Crystal & Space group & Case & Functional & Calculated energy band gap [eV] \\
\hline
rhombohedral C2 Zr3 (0001) & R$\bar{3}$c & film 10.7 angstroms in thickness & vdW-DF-C09 & 0.0 \\
monoclinic As3 Ga5 In1 Sb3 & Cm & - & DFT (PBE) & 0.0 \\
TiSn2S3Se3 & R3 & sheet, 3 layers & r2SCAN+D3(BJ) & 0.2 \\
monoclinic Al2 Ga1 In1 O6 & Cm & - & DFT (PBE) & 2.9 \\